Simulation summary

amorphous 4:1:1 indium-gallium-zinc oxide, In atom (bonded to 4 O; 3.72 Å from the defect) at an O vacancy holding one H (charge +1; as H on metal; the missing O was bonded to 2 In, 1 Ga and 1 Zn; nearest metals In at 2.1 Å, Ga at 2.1 Å, In at 2.2 Å, Zn at 2.4 Å and Zn at 3.4 Å) / HSE06 on r2SCAN geometries (remark: such values missed their lab check, which had only other elements; a learned potential made the glass) / C_Q (e²qQ/h) of ¹¹⁵In -240 MHz
amorphous InGaO_x (In/Ga = 2/1), In atom (bonded to 5 O; to 6 O without the defect; 3.67 Å from the defect) at an O vacancy (charge +2; the missing O was bonded to 1 In and 2 Ga; nearest metals Ga at 2.1 Å, In at 2.4 Å, Ga at 2.6 Å, In at 3.3 Å and In at 3.3 Å) / LAK on r2SCAN geometries (remark: such values missed their lab check, which had only other elements; a learned potential made the glass) / C_Q (e²qQ/h) of ¹¹⁵In 301 MHz
InGaZnO4 in a low-density amorphous state at 4.75 g/cm³, In atom (bonded to 5 O and 1 H; to 5 O without the defect; 2.06 Å from the defect) at interstitial H (charge -1; as H on metal; nearest metals In at 1.9 Å, In at 2.1 Å, In at 2.8 Å, In at 2.8 Å and Zn at 2.9 Å) / HSE06 on r2SCAN geometries (remark: such values missed their lab check, which had only other elements; a learned potential made the glass; the structure isn't a minimum in HSE06; usually not the lowest form at this charge) / C_Q (e²qQ/h) of ¹¹⁵In 224 MHz
amorphous 3:1:2 indium-gallium-zinc oxide, In atom (bonded to 5 O at 2.09 to 2.24 Å), defect-free, quenched sample 2 / r²SCAN (remark: such values missed their lab check, which had only other elements; a learned potential made the glass) / C_Q (e²qQ/h) of ¹¹⁵In 189 MHz / EFG tensor asymmetry 0.75
amorphous In-Ga-Zn oxide (In:Ga:Zn = 5:1:3), In atom (bonded to 6 O; 3.79 Å from the defect) at an O vacancy (charge +2; the missing O was bonded to 3 In and 1 Zn; nearest metals In at 2.3 Å, In at 2.7 Å, Zn at 2.7 Å, In at 2.8 Å and In at 3.4 Å) / LAK on r2SCAN geometries (remark: such values missed their lab check, which had only other elements; a learned potential made the glass; includes a lasting rearrangement of the glass; the sign means little, as η is near 1) / C_Q (e²qQ/h) of ¹¹⁵In 74 MHz
amorphous In-Zn oxide (In:Zn = 5:1), In atom (bonded to 3 O and 1 H; to 5 O without the defect; 1.79 Å from the defect) at an O vacancy holding one H (charge +1; as H on metal; the missing O was bonded to 1 In and 2 Zn; nearest metals In at 1.8 Å, Zn at 2.1 Å, Zn at 2.7 Å, In at 3.6 Å and In at 3.6 Å) / HSE06 on r2SCAN geometries (remark: such values missed their lab check, which had only other elements; a learned potential made the glass) / C_Q (e²qQ/h) of ¹¹⁵In 232 MHz
amorphous InZnO_x (In/Zn = 1/1), In atom (bonded to 5 O at 2.08 to 2.27 Å), defect-free, quenched sample 3 / HSE06 on r2SCAN geometries (remark: such values missed their lab check, which had only other elements; a learned potential made the glass) / C_Q (e²qQ/h) of ¹¹⁵In -138 MHz
amorphous 2:1:1 indium-gallium-zinc oxide, In atom (bonded to 6 O; 3.15 Å from the defect) at interstitial H (charge -1; as a hydroxyl; nearest metals Zn at 2.1 Å, Zn at 2.3 Å, Ga at 2.3 Å, In at 2.7 Å and In at 3.0 Å) / r²SCAN (remark: such values missed their lab check, which had only other elements; a learned potential made the glass; it may ionize in a larger cell; metals trap two of the electrons, and in HSE06 such forms are almost never as stable as charge +1) / C_Q (e²qQ/h) of ¹¹⁵In -150 MHz / EFG tensor asymmetry 0.20
amorphous InGaO_x (In/Ga = 3/1), In atom (bonded to 6 O at 2.12 to 2.32 Å), defect-free, quenched sample 2 / HSE06 on r2SCAN geometries (remark: such values missed their lab check, which had only other elements; a learned potential made the glass) / C_Q (e²qQ/h) of ¹¹⁵In -207 MHz
amorphous In-Ga-Zn oxide (In:Ga:Zn = 2:2:1), In atom (neighbours O at 2.11, 2.12, 2.14, 2.17 and 2.18 Å; nearest metal Zn at 3.13 Å; 3.02 Å from the defect) at interstitial H (charge +1; as a hydroxyl; nearest metals In at 2.5 Å, In at 2.7 Å, In at 2.7 Å, In at 2.7 Å and Zn at 2.7 Å) / r²SCAN (remark: such values missed their lab check, which had only other elements; a learned potential made the glass; includes a lasting rearrangement of the glass) / C_Q (e²qQ/h) of ¹¹⁵In 257 MHz / EFG tensor asymmetry 0.57
In2O3 in the amorphous state, In atom (bonded to 6 O at 2.11 to 2.24 Å), defect-free, quenched sample 3 / LAK on r2SCAN geometries (remark: such values missed their lab check, which had only other elements; a learned potential made the glass) / C_Q (e²qQ/h) of ¹¹⁵In 103 MHz
amorphous In-Ga-Zn oxide (In:Ga:Zn = 4:2:3), In atom (bonded to 6 O; 3.69 Å from the defect) at an O vacancy (charge 0; the missing O was bonded to 2 In and 1 Ga; nearest metals Ga at 1.4 Å, In at 1.8 Å, In at 2.3 Å, Zn at 2.7 Å and Zn at 3.4 Å) / LAK on r2SCAN geometries (remark: such values missed their lab check, which had only other elements; a learned potential made the glass) / C_Q (e²qQ/h) of ¹¹⁵In -135 MHz
amorphous In-Ga-Zn oxide (In:Ga:Zn = 1:3:2), In atom (bonded to 5 O at 2.09 to 2.23 Å), defect-free, quenched sample 2 / r²SCAN (remark: such values missed their lab check, which had only other elements; a learned potential made the glass) / C_Q (e²qQ/h) of ¹¹⁵In 239 MHz / EFG tensor asymmetry 0.29
amorphous In-Ga-Zn oxide (In:Ga:Zn = 10:1:1), In atom (bonded to 5 O and 1 H; to 5 O without the defect; 2.13 Å from the defect) at interstitial H (charge -1; as H on metal; nearest metals In at 1.8 Å, In at 2.1 Å, Ga at 2.9 Å, In at 3.6 Å and In at 3.7 Å) / HSE06 on r2SCAN geometries (remark: such values missed their lab check, which had only other elements; a learned potential made the glass; usually not the lowest form at this charge) / C_Q (e²qQ/h) of ¹¹⁵In -233 MHz
amorphous In-Ga-Zn oxide (In:Ga:Zn = 1:1:4), In atom (bonded to 6 O at 2.08 to 2.36 Å), defect-free, quenched sample 4 / r²SCAN (remark: such values missed their lab check, which had only other elements; a learned potential made the glass; the sign means little, as η is near 1) / C_Q (e²qQ/h) of ¹¹⁵In -241 MHz / EFG tensor asymmetry 0.97
amorphous In-Zn oxide (In:Zn = 1:3), In atom (with a share of the trapped electrons; neighbours O at 2.10, 2.10, 2.11 and 2.11 Å; nearest metal Zn at 2.95 Å; 2.48 Å from the defect) at an O vacancy (charge 0; the missing O was bonded to 2 In and 2 Zn; nearest metals In at 1.7 Å, Zn at 2.3 Å, In at 2.5 Å, Zn at 2.6 Å and Zn at 3.1 Å) / LAK on r2SCAN geometries (remark: such values missed their lab check, which had only other elements; a learned potential made the glass; it may ionize in a larger cell; includes a lasting rearrangement of the glass) / C_Q (e²qQ/h) of ¹¹⁵In 153 MHz / EFG tensor asymmetry 0.84
amorphous 2:1:2 indium-gallium-zinc oxide, In atom (bonded to 5 O; to 6 O without the defect; 2.59 Å from the defect) at an O vacancy holding one H (charge +1; as H on metal; the missing O was bonded to 2 In, 1 Ga and 1 Zn; nearest metals Zn at 1.9 Å, In at 2.2 Å, Ga at 2.4 Å, In at 2.6 Å and Zn at 3.1 Å) / r²SCAN (remark: such values missed their lab check, which had only other elements; a learned potential made the glass) / C_Q (e²qQ/h) of ¹¹⁵In 196 MHz / EFG tensor asymmetry 0.68
amorphous 1:2:1 indium-gallium-zinc oxide, In atom (bonded to 5 O; 3.91 Å from the defect) at an O vacancy (charge 0; the missing O was bonded to 3 Ga; nearest metals Ga at 1.6 Å, Ga at 1.8 Å, Ga at 2.4 Å, Zn at 2.7 Å and Ga at 3.5 Å) / HSE06 on r2SCAN geometries (remark: such values missed their lab check, which had only other elements; a learned potential made the glass) / C_Q (e²qQ/h) of ¹¹⁵In 122 MHz
amorphous 3:2:1 indium-gallium-zinc oxide, In atom (bonded to 5 O; 3.48 Å from the defect) at an O vacancy (charge 0; the missing O was bonded to 2 In and 2 Ga; nearest metals In at 2.1 Å, In at 2.1 Å, Ga at 2.1 Å, Ga at 2.4 Å and In at 3.5 Å) / r²SCAN (remark: such values missed their lab check, which had only other elements; a learned potential made the glass) / C_Q (e²qQ/h) of ¹¹⁵In -96 MHz / EFG tensor asymmetry 0.22
amorphous InZnO_x (In/Zn = 1/2), In atom (bonded to 6 O; 2.81 Å from the defect) at an O vacancy holding two H (charge +2; as one H on metal and a hydroxyl; the missing O was bonded to 2 In and 2 Zn; nearest metals Zn at 2.0 Å, In at 2.1 Å, In at 2.6 Å, Zn at 3.0 Å and Zn at 3.0 Å) / r²SCAN (remark: such values missed their lab check, which had only other elements; a learned potential made the glass) / C_Q (e²qQ/h) of ¹¹⁵In -285 MHz / EFG tensor asymmetry 0.51
amorphous 1:1:2 indium-gallium-zinc oxide, In atom (bonded to 6 O; 3.24 Å from the defect) at an O vacancy holding one H (charge -1; as H on metal; the missing O was bonded to 1 Ga and 2 Zn; nearest metals Zn at 1.6 Å, Zn at 1.9 Å, Ga at 2.0 Å, Zn at 2.9 Å and Ga at 3.3 Å) / LAK on r2SCAN geometries (remark: such values missed their lab check, which had only other elements; a learned potential made the glass; it may ionize in a larger cell; metals trap two of the electrons, and in HSE06 such forms are almost never as stable as charge +1) / C_Q (e²qQ/h) of ¹¹⁵In 191 MHz
amorphous 5:1:6 indium-gallium-zinc oxide, In atom (bonded to 5 O; 3.95 Å from the defect) at an O vacancy holding one H (charge +1; as H on metal; the missing O was bonded to 1 In, 1 Ga and 2 Zn; nearest metals Ga at 1.8 Å, Zn at 2.0 Å, In at 2.1 Å, Zn at 2.7 Å and Zn at 3.0 Å) / LAK on r2SCAN geometries (remark: such values missed their lab check, which had only other elements; a learned potential made the glass) / C_Q (e²qQ/h) of ¹¹⁵In 186 MHz